Computed values

4H-carborundum, vanadium atom occupying a Si lattice site complexed with a Cl atom occupying a C lattice site, 4H polytype, charge +1, spin 3/2, on the quasi-cubic site of C and the quasi-cubic site of Si, about Cs symmetry, nucleus: C with 4 Si at 1.87 to 1.89 Å, 5.9 Å from the atom with the most spin | PBEsol on HSE06 geometries | isotropic HFCC for ¹³C 9.75 MHz | anisotropic ¹³C HFC A_aniso (A∥ = A_iso + 2A_aniso) 0.38 MHz | Voronoi atomic spin population ρ 0.024 electrons
cubic C (carbon) [#227], substitutional W dopant (W_C), charge 0, spin 1, about Td symmetry, nucleus: C with 4 C at 1.52 to 1.55 Å, 3.94 Å from the atom with the most spin, mean of 12 alike | PBEsol on HSE06 geometries | isotropic HFCC for ¹³C 1.60 MHz | anisotropic ¹³C HFC A_aniso (A∥ = A_iso + 2A_aniso) 0.47 MHz | Voronoi atomic spin population ρ 0.004 electrons